Computed values

1. Ga-site-doped GaP (F-43m) with 7.7×10²⁰ Si atoms per cm³ (3.12% of that sublattice), periodic array of neutral dopants, at the undoped r2SCAN lattice, no spin-orbit coupling: LAK on r2SCAN geometries (remark: the same calculation in HSE06 missed its lab check) calculated change in the band gap on doping (between the host-like band edges) -0.058 eV
2. heavily cadmium-doped BAs (F-43m, 2.3×10²¹ dopant atoms/cm³ on 6.25% of the boron sites), periodic array of neutral dopants, at the undoped r2SCAN lattice, no spin-orbit coupling: TASK on r2SCAN geometries (remark: the same calculation in HSE06 missed its lab check) calculated change in the band gap on doping (between the host-like band edges) -0.395 eV
3. 3C-SiC (F-43m) containing 1.5×10²¹ cm⁻³ of substitutional Se_C (3.12% of the C sublattice), periodic array of neutral dopants, at the undoped r2SCAN lattice, no spin-orbit coupling: TASK on r2SCAN geometries (remark: the same calculation in HSE06 missed its lab check) calculated change in the band gap on doping (between the host-like band edges) -0.161 eV
4. Zn$_2$SnO$_4$ (P$_{4122}$) with a 3.12% Mo fraction on the Zn sublattice (7.7×10²⁰ cm⁻³), periodic array of neutral dopants, site beside 6 O, at the undoped r2SCAN lattice, no spin-orbit coupling: LAK on r2SCAN geometries (remark: the same calculation in HSE06 missed its lab check) calculated change in the band gap on doping (between the host-like band edges) 0.022 eV